Calculated properties

PtZn in P4/mmm, tetragonal, lattice parameters set to NiZn values
functional: GGA-PBE
calculated energy gap: 0.0 eV

rocksalt KF, ε_[001] = +1%, uniaxial
functional: HSE06
calculated energy gap: 8.2 eV
measured: unstrained KF (NaCl structure, Fm-3m): band gap = 11.0 eV (approximate value)

SrZrSi2 in Amm2, orthorhombic
functional: GGA-PBEsol
transverse acoustic velocity vT in polycrystalline form: 3.105 km/s
θD from elastic constants: 365.4 K

Janus SnSSe in P3m1, +0.75% biaxial strain in the (0001) plane
functional: PBE+D3(BJ)
remark: doubtful
hole conductivity effective mass (directional harmonic mean): 0.565 m₀